Calculated properties

compound	symmetry	functional	result
Ba2AuGa3Al4	P-4m2	DFT (r2SCAN)	imaginary part of the interband dielectric function at 0.5 eV 62; imaginary part of the interband dielectric function at 0.75 eV 34; imaginary part of the interband dielectric function at 1 eV 21; imaginary part of the interband dielectric function at 1.25 eV 19; imaginary part of the interband dielectric function at 1.5 eV 21; imaginary part of the interband dielectric function at 2 eV 26
C8H8Cu2N8	P21/c	hybrid DFT (HSE06)	computed electronic band gap 4.1 eV
Ta3SiN4	Pm-3m	DFT (r2SCAN)	elastic modulus c11 607 GPa; elastic modulus c12 139 GPa; elastic modulus c44 37.5 GPa
Ba3In2Sn4	C2/m, no. 12	DFT (r2SCAN)	absorptance averaged over the solar spectrum in the opaque limit 49 %; VLT (10 nm film) 19 %; width of the hyperbolic region 0.00 eV; average interband ε₂ between 800 and 2500 nm 19